compound	symmetry	functional	remark	result
LiAgGaBO4	I-4	GGA-PBEsol	-	hole eff. mass (directional harmonic avg.) 1.439 m₀
TiW3Si2C6	P3m1	HSE06	doubtful: the average over energy may be far from the value at the Fermi level itself, and can even change the other way	electronic density of states near the Fermi level (within about 0.4 eV) 0.288 states/eV per atom